With r²SCAN, we obtain for AgS in C2/m a calculated E_gap of 0.00 eV.